Within DFT (r2SCAN), ErZn5 intermetallic (space group P63/mmc) is found to have a mean Bader effective charge Q_B of Er of 1.53 e and a mean Bader effective charge Q_B of Zn of -0.31 e.

Within DFT (r2SCAN), La2PdAl4Ge2 (lanthanum palladium aluminum germanide) (space group I4/mmm) is found to have a mean Bader effective charge Q_B of La of 1.23 e, a mean Bader effective charge Q_B of Pd of -3.88 e, a mean Bader effective charge Q_B of Al of 1.30 e and a mean Bader effective charge Q_B of Ge of -1.90 e.

Y2Ga3Al3 (space group Pmmm) was studied in DFT (r2SCAN), where its mean Bader effective charge Q_B of Y equals 1.37 e, its mean Bader effective charge Q_B of Ga equals -0.78 e and its mean Bader effective charge Q_B of Al equals -0.13 e.

Ba2In3Sn4 (space group Cmce) was studied in DFT (r2SCAN), where its mean Bader effective charge Q_B of Ba equals 1.21 e, its mean Bader effective charge Q_B of In equals -0.03 e and its mean Bader effective charge Q_B of Sn equals -0.58 e.

CuPt2Se4 (copper platinum selenide) (space group P2/m) was studied in DFT (r2SCAN), where its mean Bader effective charge Q_B of Cu equals 0.45 e, its mean Bader effective charge Q_B of Pt equals 0.17 e and its mean Bader effective charge Q_B of Se equals -0.20 e.

Within DFT (r2SCAN), Ti2MoZn (space group Fm-3m) is found to have a mean Bader effective charge Q_B of Ti of 1.17 e, a mean Bader effective charge Q_B of Mo of -1.42 e and a mean Bader effective charge Q_B of Zn of -0.93 e.

CrAl intermetallic (space group P4/nmm) was studied in DFT (r2SCAN), where its mean Bader effective charge Q_B of Cr equals -0.32 e and its mean Bader effective charge Q_B of Al equals 0.32 e.

La3Rh8In intermetallic (space group R3m) was studied in DFT (r2SCAN), where its mean Bader effective charge Q_B of La equals 1.40 e, its mean Bader effective charge Q_B of Rh equals -0.58 e and its mean Bader effective charge Q_B of In equals 0.49 e.

Ba4TiBi4 intermetallic (space group P-43n) was studied in r²SCAN+rVV10, where its mean Bader effective charge Q_B of Ba equals 1.30 e, its mean Bader effective charge Q_B of Ti equals 1.21 e and its mean Bader effective charge Q_B of Bi equals -1.60 e.

Within r²SCAN+rVV10, Ag2Br3HgI (space group Cm) is found to have a mean Bader effective charge Q_B of Ag of 0.49 e, a mean Bader effective charge Q_B of Hg of 0.64 e, a mean Bader effective charge Q_B of I of -0.19 e and a mean Bader effective charge Q_B of Br of -0.48 e.

Within DFT (r2SCAN), HfMnCo4 intermetallic (space group F-43m) is found to have a mean Bader effective charge Q_B of Hf of 1.56 e, a mean Bader effective charge Q_B of Mn of 0.44 e and a mean Bader effective charge Q_B of Co of -0.50 e.

HfPS (space group Immm) was studied in DFT (r2SCAN), where its mean Bader effective charge Q_B of Hf equals 2.03 e, its mean Bader effective charge Q_B of P equals -0.91 e and its mean Bader effective charge Q_B of S equals -1.12 e.